Simulation summary

| Compound | Case | Theory | Remark | Thermochemical threshold energy at 0 K [eV] |
|---|---|---|---|---|
| gas-phase dissociative ionization e⁻ + BH(OMe)2 → B(OMe)2⁺ + H + 2 e⁻ | - | CCSD(T)//ωB97X-D3(BJ) | not checked against measurements | 10.60 |
| dissociative ionization of gaseous WCl₃(NH₂) to WCl₃⁺ + NH₂ + 2e⁻ by electron impact | - | PBE0-D3(BJ)//ωB97X-D3(BJ) | not checked against measurements; a ground state's spin is unsure | 11.77 |
| the gas-phase dissociative electron attachment e⁻ + Zr(NHMe)(OMe)3 → Zr(OMe)3 + NHMe⁻ | - | B2GP-PLYP-D3(BJ)//ωB97X-D3(BJ) | not checked against measurements | 3.55 |
| gas-phase dissociative electron attachment e⁻ + n-C3F7OCH3 → CF3CF2CF2OCH2 + H⁻ | parent molecule: heptafluoropropyl methyl ether | r2SCAN-D4//ωB97X-D3(BJ) | not checked against measurements | 3.39 |
| gas-phase dissociative ionization e⁻ + SiF3(acac) → SiF2(acac) + F⁺ + 2 e⁻ | acac: acetylacetonato | PBE0-D3(BJ)//ωB97X-D3(BJ) | not checked against measurements | 22.30 |
| the gas-phase dissociative electron attachment e⁻ + HfCl3(StBu) → HfCl3 + StBu⁻ | - | r2SCAN-D4//ωB97X-D3(BJ) | not checked against measurements | 1.94 |
| gas-phase ion-pair formation e⁻ + ZnEtI → ZnI⁻ + C2H5⁺ + e⁻ | - | r2SCAN-D4//ωB97X-D3(BJ) | not checked against measurements | 8.67 |
| the gas-phase dissociative electron attachment e⁻ + WF2Cl → WF2⁻ + Cl | - | CCSD(T)//ωB97X-D3(BJ) | not checked against measurements; a ground state's spin is unsure | 2.82 |
| gas-phase ion-pair formation e⁻ + GeMe3(NHtBu) → GeMe3⁻ + NHtBu⁺ (rearranged) + e⁻ | - | B2GP-PLYP-D3(BJ)//ωB97X-D3(BJ) | not checked against measurements | 7.32 |
| gas-phase negative ion formation via e⁻ + ZrCl₃(OAc) → ZrCl₂(OAc)⁻ + Cl | - | ωB97M-V//ωB97X-D3(BJ) | not checked against measurements; a ground state's spin is unsure; spin-contaminated | 3.71 |
| gas-phase dissociative ionization e⁻ + MoCl3(NCMe)2 → MoCl2(NCMe)2 + Cl⁺ + 2 e⁻ | NCMe: acetonitrile | PBE0-D3(BJ)//ωB97X-D3(BJ) | not checked against measurements | 16.37 |
| the gas-phase dissociative electron attachment e⁻ + MoH2Cl2 → MoHCl2⁻ + H | - | PBE0-D3(BJ)//ωB97X-D3(BJ) | not checked against measurements | 0.01 |